Simulation summary

Formula, Space group, Functional, Remark, Volume per atom [Å³ per atom]
ordered AgFeSe0.5Te1.5, C2, MACE-MPA-0 (machine-learned potential), not the ground state, 28.4
CaAu5, P6/mmm, PBEsol+SOC, -, 19.9
yttrium oxytelluride, I4/mmm, SevenNet-l3i5 (machine-learned potential), -, 19.6
Y2Pt3PdSi2, P3m1, r2SCAN meta-GGA, -, 18.1